When the reaction APTES → SiC9H23NO3* (in which the surface's N-Si bond parts; APTES = (3-aminopropyl)triethoxysilane) on non-crystalline Si₃N₄ with 4.3 surface NH₂ and 4.3 surface NH per square nanometer (surface cell area 1.16 nm², p = 10 Pa) is calculated with transition-state theory on ωB97M-V//r2SCAN+rVV10 (remark: r2SCAN+rVV10 missed its lab check on sticking probabilities; crowded by its periodic images; its edge-sharing tetrahedra may be unusually reactive; one patch of a glass that a learned potential made; the slab has a lower form; with estimated vibrations), the activation energy for reaction out of the adsorbed state from the Arrhenius equation at 250 °C is 1.52 eV, the log10 k_fwd (k_fwd in s⁻¹, adsorbed reactant) at 250 °C is -0.2 and the log10 of the forward turnover frequency in s⁻¹ at 250 °C, neglecting the reverse reaction is -4.1.

When the reaction Mo(CO)6 → Mo(CO)5* + CO* on bare cubic TaN(100), distorted (surface cell area 1.54 nm², p = 10 Pa) is calculated with transition-state theory on optB88-vdW//r2SCAN+rVV10 (remark: r2SCAN+rVV10 missed its lab check on sticking probabilities; a structure isn't fully relaxed; its electronic state is in doubt; the ideal slab's distortion is peculiar to this cell; the saddle may be that of another motion), the activation energy for reaction out of the adsorbed state from the Arrhenius equation at 250 °C is 0.53 eV, the log10 k_fwd (k_fwd in s⁻¹, adsorbed reactant) at 250 °C is 8.4, the decadic logarithm of the reverse reaction rate constant, k in s⁻¹, at 250 °C is 11.1 and the log10 of the forward turnover frequency in s⁻¹ at 250 °C, neglecting the reverse reaction is 4.2.